A (10-1)-oriented surface of Nd2NiPtO6 (space group P2_1/c, #14) was studied in r2SCAN, where its surface energy equals 1.69 J/m2.
LaAl3N4 (space group I-42m, #121) was studied in r2SCAN, where its E_f equals -1.33 eV/atom.
Ti5Mn4 (space group I4/mmm, #139) (NM calculation) was studied in r2SCAN, where its theoretical density equals 6.24 g cm⁻³, its E_coh per atom equals 4.08 eV/atom and its density of states at the Fermi level equals 0.961 per eV per atom.
Within r2SCAN+rVV10, B2TeS2 (space group P1, #1) is found to have a theoretical density of 3.75 g cm⁻³, a formation energy ΔEcp relative to the most competing phases of 21 meV/atom and an E_coh per atom of 4.62 eV/atom.